ordered Hg0.5Cd0.5Se0.5S0.5 (R3m), sulfur vacancy defect
functional: r2SCAN+rVV10 with HSE06 band edges
remark: further charges may be stable
transition level above valence band (+2/0): 0.29 eV
transition level below conduction band (+2/0): 0.40 eV

rhombohedral LAO (R-3c), nitrogen dopant on an oxygen site next to a calcium dopant on a lanthanum site
functional: HSE
remark: Ca_La–N_O(+5) may not be converged
binding energy (positive if they attract) (Ca_La(+1) + N_O(+4) → Ca_La–N_O(+5)): 2.14 eV